Calculated properties

Task: estimate the HISS+SOC result for the (11-20) Zn$_{3}$Mg$_{2}$Se$_{2}$Te$_{3}$ surface [R3m] (4.3 Å film).
Answer: valence band maximum below the vacuum level 6.16 eV